Computed values

1. Y₂Si₄CN₆ (011) surface [P2₁/c], Y (out of YN) termination above N (out of YN) and SiC: r2SCAN surface formation energy 2.30 J m⁻²
2. FeBa₂O₃F (100) surface [P4/nmm], FeBa2O3F termination above FeBa2O3F: r2SCAN+U surface formation energy 0.86 J m⁻²
3. La6SiP2Se3 [C2/m], (001) surface, ending in half a plane of Si over La: r2SCAN+rVV10 surface formation energy 1.43 J m⁻²
4. NbTaO₅ (010) surface [Cc], 2 O termination above O: r2SCAN surface formation energy 0.63 J m⁻²
5. Al₄Ga₃MgBa₂ (112) surface [P4̄m2], GaAl termination above Ba₂MgGaAl₂: r2SCAN surface formation energy 0.76 J m⁻²
6. Al₂GaAgSc₄ (0001) surface [R3̄m], a half-occupied layer of Ag termination above Sc: r2SCAN surface formation energy 1.34 J m⁻²
7. Fe₅NiO₈ (0001) surface [R3̄m], a half-occupied layer of Ni termination above Fe: r2SCAN surface formation energy 1.49 J m⁻²
8. RhNb (101̄) surface [P2/m], a half-occupied layer of Nb termination above Rh: r2SCAN surface formation energy 2.45 J m⁻²
9. kagome iron monostannide (101̄0) surface [P6/mmm], a half-occupied layer of FeSn termination above Sn: r2SCAN surface formation energy 1.02 J m⁻²
10. Ag₅PO₄Se (100) surface [P4/nmm], 2 Ag termination above O: r2SCAN surface formation energy 0.47 J m⁻²
11. delta′-strontium metasilicate (001) surface, O termination above SrO: r2SCAN surface formation energy 0.90 J m⁻²
12. AlBiSr₃O₆ (010) surface [P2₁/c], O termination above SrBi: r2SCAN surface formation energy 0.28 J m⁻²
13. PtCr₃ (100) surface [Pm3̄n], a half-occupied layer of Cr termination above Cr₂Pt: r2SCAN surface formation energy 2.13 J m⁻²
14. CrB-type NiZr (021) surface, Ni termination above Zr: r2SCAN surface formation energy 2.40 J m⁻²
15. SnPd₂ (100) surface [Pnma], Pd termination above Pd and Sn: r2SCAN surface formation energy 1.05 J m⁻²
16. CuMg5O6 [C2/m], (10-1) surface, ending in O over CuMg5O4: r2SCAN surface formation energy 0.87 J m⁻²